Simulation summary

| Compound | Symmetry | Case | Theory | Remark | Result |
|---|---|---|---|---|---|
| amorphous In-Ga-Zn-O (In:Ga:Zn = 1:4:1) | - | Ga atom (neighbours O at 1.88, 1.92, 1.93, 1.95 and 1.97 Å; nearest metal Ga at 2.93 Å; 2.12 Å from the defect) at an O vacancy (charge +2; the missing O was bonded to 3 Ga; nearest metals Ga at 1.8 Å, Ga at 2.1 Å, Ga at 2.3 Å, In at 2.8 Å and Ga at 3.3 Å) | r2SCAN ΔSCF | not checked against measurements; a learned potential made the glass; includes a lasting rearrangement of the glass; without the cell's charged background, about 0.2 eV higher per unit of positive charge | core-level Ga 2p binding-energy shift (relative to its element's mean in the defect-free film) 0.10 eV |
| a-InGaZnO4 cooled at a rate of 270 × 10¹² K/s | - | O atom (bonded to 2 In and 1 Ga; 3.09 Å from the defect) at an O vacancy (charge +2; the missing O was bonded to 2 In and 2 Zn; nearest metals In at 2.2 Å, In at 2.4 Å, Zn at 2.7 Å, Zn at 2.9 Å and Zn at 3.1 Å) | r2SCAN | not checked against measurements; a learned potential made the glass; without the cell's charged background, about 0.2 eV higher per unit of positive charge; with the core hole its sign may differ | initial-state O 1s binding-energy shift (relative to its element's mean in the defect-free film) 0.04 eV; initial-state O 1s binding-energy shift (relative to the same atom without the defect) -0.04 eV |
| a-SiO2 slab with 4.1 surface OH per nm² | - | reaction Mo(CO)6 → Mo(CO)5* + CO at a full inhibitor layer of methanesulfonic acid (bound by MeSO3H + OH* → CH3SO3* + H2O; 3.4 per nm²), less one molecule per cell,, 1.45 nm² cell, gas at 10 Pa | transition-state theory on ωB97M-V//r2SCAN+rVV10 | not checked against measurements; one patch of a glass that a learned potential made; the slab has a lower form; with estimated vibrations | Arrhenius activation energy of the reaction from the adsorbed state (250 °C) 1.31 eV; log10 of the rate constant of the reaction from the adsorbed state in s⁻¹ (250 °C) 0.5; log10 of the reverse rate constant in s⁻¹ (250 °C) 11.3; Arrhenius activation energy of desorption of the gaseous product (250 °C) 0.17 eV; log10 of the rate constant of desorption of the gaseous product in s⁻¹ (250 °C) 11.9; log10 of the reaction probability per collision (250 °C) -8.4 |
| the reaction MoOF4(g) + 1/2 (CH3)2NNH2(g) → Mo(s) + CO(g) + 1/2 N2(g) + 4 HF(g) | - | - | ωB97M-V with measured sublimation enthalpies | this method missed its lab check | reaction enthalpy at 298 K 0.66 eV |
| gas-phase electron-impact dissociative ionization e + HfH3Cl → HfH3⁺ + Cl + 2e | - | - | ωB97M-V//ωB97X-D3(BJ) | not checked against measurements | thermochemical threshold energy at 0 K 12.92 eV |
| amorphous In-Zn-O with In:Zn = 1:5 | - | O atom (bonded to 2 In and 2 Zn; 2.61 Å from the defect) at an O vacancy (charge 0; the missing O was bonded to 3 In and 2 Zn; nearest metals In at 1.5 Å, Zn at 2.2 Å, Zn at 2.3 Å, In at 2.6 Å and In at 2.6 Å) | r2SCAN | not checked against measurements; a learned potential made the glass; with the core hole its sign may differ | initial-state O 1s binding-energy shift (relative to its element's mean in the defect-free film) -0.06 eV; initial-state O 1s binding-energy shift (relative to the same atom without the defect) 0.28 eV |
| CN adsorbed on Ru(0001) precovered with 3.9 CN per nm² | - | 1.02 nm² cell | rev-vdW-DF2 | - | net Bader charge on the adsorbate -0.57 e; work function change on adsorption 0.34 eV; highest harmonic wavenumber of the adsorbate 1852 cm-1 |
| RuAl | Pm-3m | isolated [110] nanowire with a diameter of 1.52 nm, made, 58 atoms per repeat, as Al29Ru29 | r2SCAN | - | share of the bulk's bonds lost in the ideal cut (bonds of up to 3.1 Å) 18 %; share of undercoordinated atoms in the ideal cut 55 % |
| low-k organosilicate glass (SiCOH) with a 1:1 CH3:Si ratio (Si22C22O33H66 supercell) | - | reaction Si-CH3 + H2O → Si-OH + CH4 of one molecule with one Si-CH3 bond, at one 1.85 Å bond picked for a low transition state, with the attacked Si bonded to 2 O and 2 C, and the leaving C to 3 H and 1 Si at angles of 111°, 111° and 113° to the bond | transition-state theory on r2SCAN+rVV10 | not checked against measurements; the glass is a bond-switching model; no tunnelling or back reaction | log10 of the prefactor in s⁻¹ (including the zero-point term, 25 °C) 13.3; log10 of the rate constant in s⁻¹ (once the molecule is beside the bond, 400 °C) -3.3; log10 of the rate per bond in s⁻¹ (in equilibrium with the gas at 1 bar, 400 °C) -6.9; log10 of the prefactor in s⁻¹ (including the zero-point term, 400 °C) 12.2; log10 of the rate constant in s⁻¹ (once the molecule is beside the bond, 900 °C) 3.0; log10 of the rate per bond in s⁻¹ (in equilibrium with the gas at 1 bar, 900 °C) -1.7 |
| a-HfO2 slab with 6.7 surface OH per nm² | - | reaction [C6H5N]H* + Hf(NEtMe)4 → [C6H5N]Hf(NEtMe)3* + HNEtMe (Hf(NEtMe)4 = tetrakis(ethylmethylamido)hafnium) at a full inhibitor layer of aniline (bound by aniline + OH* → C6H6N* + H2O; 4.2 per nm²), 1.19 nm² cell | HSE06-D3(BJ)//r2SCAN+rVV10 | not checked against measurements; one patch of a glass that a learned potential made | reaction energy (from the separated reactants to the adsorbed products) 1.77 eV; reaction energy (from the separated reactants to the separated products) 1.17 eV |
| gaseous InMe2(NMe3) | - | name: dimethyl(trimethylamine)indium | ωB97M-V//ωB97X-D3(BJ) | - | In 5p share of the orbital emptied by vertical ionization 44 %; In 5s share of the orbital emptied by vertical ionization 25 %; C 2p share of the orbital emptied by vertical ionization 16 %; H 1s share of the orbital emptied by vertical ionization 5 %; share of the orbital emptied by vertical ionization that lies outside the free atoms' occupied shells 7 %; root-mean-square radius of the orbital emptied by vertical ionization 2.0 Å |
| rutile TiO2 | - | interstitial H complexed with interstitial H (H_i–H_i), charge 0, spin 1, about C1 symmetry | HSE06 | - | net spin on all the H atoms 0.00 electrons; net spin on all the O atoms 0.10 electrons; net spin on all the Ti atoms 1.90 electrons |
| bare Cu(111) | - | Cl atom (in ClMoO2; bonded to Mo) of the adsorbed product of the step MoO2Cl2 → MoO2Cl* + Cl*, coverage 1.14 per nm² | r2SCAN ΔSCF on r2SCAN+rVV10 geometries | its lab check passed, but had no case like this; the product may have lower forms | core-level Cl 2p3/2 binding energy (from the Fermi level, calibrated to one measured line) 198.48 eV |
| TaZn2 | P63/mmc | r2SCAN structure | HSE06 + Boltzmann transport with a constant relaxation time | the same calculation in r2SCAN missed its lab check on Hall coefficients for a constant mean free path; the mean Hall coefficient's sign depends on the scattering that is assumed | ordinary weak-field Hall coefficient at 295 K (negative if electron-like) (field along a) -7.49 ×10⁻¹⁰ m³/C; ordinary weak-field Hall coefficient at 295 K (negative if electron-like) (field along c) -12.5 ×10⁻¹⁰ m³/C; ordinary weak-field Hall coefficient at 295 K (negative if electron-like) (averaged over directions) -9.16 ×10⁻¹⁰ m³/C |
| two-atom system of uncharged As and Hg in free space | - | lowest electronic state found, spin-unrestricted | scalar-relativistic r2SCAN | - | net number of unpaired spins (0.4 Å apart) 1; net number of unpaired spins (0.45 Å apart) 1; net number of unpaired spins (0.5 Å apart) 1; net number of unpaired spins (0.6 Å apart) 1; net number of unpaired spins (0.7 Å apart) 1; net number of unpaired spins (0.8 Å apart) 1 |
| amorphous Si3N4, surface groups: 4.3 NH2/nm² + 4.3 NH/nm² | - | bis(ethylcyclopentadienyl)ruthenium adsorbed on a full inhibitor layer of CF3COOH (bound by CF3COOH + NH2* → C2O2F3* + NH3; 3.4 per nm²), less one molecule per cell,, 1.16 nm² cell | HSE06-D3(BJ)//r2SCAN+rVV10 | not checked against measurements; one patch of a glass that a learned potential made; the slab has a lower form | molecular adsorption energy (negative if bound) -0.81 eV |
| Al substituting for Sc at the Σ5 (310)[001] symmetric tilt grain boundary in L12 Al3Sc | - | substituting for Sc 0.4 Å from the boundary plane, one antisite atom per 1.06 nm² | r2SCAN | not checked against measurements | segregation energy from a substitutional site in bulk Al3Sc (negative if bound) -0.94 eV |
| H/Si(111) at a coverage of one H on every top-layer Si atom | - | etch step (*Si)GeBr3 + HF(g) + H2O(g) → *SiH + GeBr3F(g) + H2O(g) (HF breaking the last Ge-Si back bond, with H2O as the proton's relay), 1.15 nm² cell | RPBE//r2SCAN+rVV10 | r2SCAN+rVV10 missed its lab check on barriers | activation barrier (from the adsorbed state) 2.91 eV; transition-state energy (relative to the separated reactants) 2.60 eV; reverse barrier (from the adsorbed products) 2.76 eV |
| BeO | P63mc | (0001) I2 intrinsic stacking fault, repeated every 48 Å | TASK on r2SCAN geometries | not checked against measurements | calculated band gap narrowing 0.074 eV; valence band edge relative to the perfect crystal's 0.025 eV; conduction band edge relative to the perfect crystal's -0.049 eV |
| Si–Si bond cleavage in the silicon cluster model Si(SiH3)(OH)2-SiH3 by HF2⁻ in the presence of NH4⁺ in aqueous solution | - | 3 further explicit waters, etchant at 1 mol/L, its parts already together, associative path | ωB97M-V/C-PCM//B3LYP-D4 | this method missed its lab check | Gibbs energy barrier at 25 °C (largest rise from the reactants or any minimum reached first) 53.1 kJ/mol; log10 of the Eyring rate per bond in s⁻¹ (25 °C, 1 mol/L of preassociated etchant) 3.5 |
| interstitial oxygen in amorphous In2O3 | - | at a site where it rests at charge 0 as a peroxide ion, with O bonded to In at 2.13 Å, and O bonded to In at 2.11 Å, In at 2.17 Å, Fermi level at the conduction band minimum, against ½O2 | HISS | a learned potential made the glass; not checked against measurements, and a related check on crystals missed; a single hole may be bound too weakly; one site in one model; includes a lasting rearrangement of the glass | formation energy (charge -1) 0.34 eV |
| two-atom system of uncharged Cl and Nb in free space | - | lowest electronic state found, relative to the separate atoms | scalar-relativistic Hartree-Fock | not checked against measurements | interaction energy (0.6 Å apart) 747.8 eV; interaction energy (0.7 Å apart) 466.0 eV; interaction energy (0.8 Å apart) 298.7 eV; interaction energy (0.9 Å apart) 192.3 eV; interaction energy (1 Å apart) 124.7 eV; interaction energy (1.1 Å apart) 81.26 eV |
| bare W(110) | - | reaction aniline → NHPh* + H* (dissociative adsorption), 1.13 nm² cell | r2SCAN+rVV10 | this method missed its lab check on barriers | activation barrier (from the adsorbed state) 0.92 eV; transition-state energy (relative to the separated reactants) -2.77 eV; reverse barrier 1.05 eV |
| thermal ALD of NiAl on Al/Ni-terminated NiAl(110) from Ni(CH2CHCH2)2, then Al(CH3)3, then H2 | - | doses: 10 Pa for 2 s then 100 Pa for 10 s then 100 Pa for 10 s, with 5 s purges | a mean-field microkinetic model on rev-vdW-DF2 (worse than guessing on published processes) | this model missed its lab check; growth from the precursor alone may be false; the model has no sink for the precursor's carbon, so any that stays limits growth; self-limited growth, off the film's composition, with solid C favoured | net Al growth per cycle (300 °C) 3.9 atoms/nm²; net Ni growth per cycle (300 °C) 2.1 atoms/nm² |
| VN/Al0.67Sc0.33N/VN stack in short circuit ((0001)-oriented wurtzite film, V-terminated (111) electrodes) | - | 8 cation planes thick, ordered alloy with zigzag chains of the rarer cation, rock-salt VN strained to fit the film, abrupt single-domain model | RPBE on r2SCAN+rVV10 geometries | not checked against measurements; an electrode reconstructed | out-of-plane electric field in the film (negative if it opposes the polarization) 4.2 MV/cm |
| reaction cyclo[CH(SiH3)CHCHCHCH]* → (Cp)* + SiH3* on Si/Ti-terminated C54-TiSi2(131) (axes a < b < c) | - | - | rev-vdW-DF2 | not checked against measurements | reaction energy (each species adsorbed separately) -1.24 eV |
| the aqueous cleavage of the Si-N bond of Si(OSiH3)2(NH2)-NHSiH3 (a cluster model of silicon oxynitride) by HF with H3O⁺ | - | 3 further explicit waters, etchant at 1 mol/L, its parts already together, an alternative to the lowest path found, associative path | ωB97M-V/SMD//B3LYP-D4 | this method missed its lab check; ωB97M-V's Si-N barriers are far below those from measured etch rates | Gibbs energy barrier at 25 °C (largest rise from the reactants or any minimum reached first) 50.4 kJ/mol |
| wurtzite AlN with Ca on 4.17% of the cation sites and Ti on 4.17% of the cation sites | - | stress-free, one quasi-random Al44Ca2Ti2N48 cell, single domain | PBEsol | the same calculation in r2SCAN+rVV10 missed its lab check | piezoelectric constant d33 7.8 pm/V; piezoelectric constant d31 -3.1 pm/V; piezoelectric constant d15 -3.3 pm/V; piezoelectric constant d33,f of a clamped film (along c) 5.53 pm/V |
| CH3CHCH* + O* → CH3CHC* + OH* on Co(0001) | - | - | harmonic transition-state theory on optB88-vdW//rev-vdW-DF2 | the same calculation in rev-vdW-DF2 missed its lab check on barriers | log10 of the forward rate constant in s⁻¹ (200 °C, per site at unit coverages) 3.2; log10 of the forward rate constant in s⁻¹ (300 °C, per site at unit coverages) 5.0; log10 of the forward rate constant in s⁻¹ (400 °C, per site at unit coverages) 6.2; log10 of the backward rate constant in s⁻¹ (300 °C, per site at unit coverages) 4.7 |
| Zr adatom on a free-standing 1H-TaS2 monolayer with a V_S2 column vacancy (top and bottom S of the same column missing) | - | - | rev-vdW-DF2 | the same calculation in r2SCAN+rVV10 missed its lab check | binding energy (at its deepest site, against the free atom, positive if bound) 7.28 eV; energy relative to the free atom (at the transition state for passing through) -4.70 eV; energy relative to bulk Zr (at its deepest site) -0.93 eV; energy relative to bulk Zr (at the transition state for passing through) 1.65 eV; energy relative to an adatom on the pristine sheet (at its deepest site) 0.19 eV; energy relative to an adatom on the pristine sheet (at the transition state for passing through) 2.77 eV |
| InP | F-43m | in tension along [110], other stresses relaxed | r2SCAN | - | Young's modulus (at small strain) 92 GPa |
| a-Al2O3 slab with 7.2 surface OH per nm² | - | reaction OH* + CF3C2H4SH → C3H4F3S* + H2O, 1.11 nm² cell | rev-vdW-DF2//r2SCAN+rVV10 | not checked against measurements; one patch of a glass that a learned potential made; the slab has a lower form | reaction energy (from the separated reactants to the adsorbed products) -0.79 eV; reaction energy (from the separated reactants to the separated products) 0.04 eV; desorption energy of the gaseous product 0.83 eV |